First-principles data

Calculations on BaCaBO₃F (Cm) with r²SCAN (remark: signs depend on the cell's orientation) yield a 23 component of the linear electro-optic tensor r of 2.60 pm/V, a 13 component of the linear electro-optic tensor r of -1.40 pm/V, a 51 component of the linear electro-optic tensor r of -1.22 pm/V, a 33 component of the linear electro-optic tensor r of 0.66 pm/V, a 31 component of the linear electro-optic tensor r of 0.57 pm/V and a 62 component of the linear electro-optic tensor r of 0.56 pm/V. With r²SCAN, we obtain for Nb₃CuO₈ (P2₁/c) a Cu rms displacement from equilibrium along a, ⟨u_a²⟩^(1/2), at 298 K of 0.124 Å, an rms displacement of Cu along the b axis at 298 K of 0.097 Å, a u_rms of Cu along c at 298 K of 0.111 Å, a Nb rms displacement from equilibrium along a, ⟨u_a²⟩^(1/2), at 298 K of 0.070 Å, an rms displacement of Nb along the b axis at 298 K of 0.068 Å and a u_rms of Nb along c at 298 K of 0.070 Å.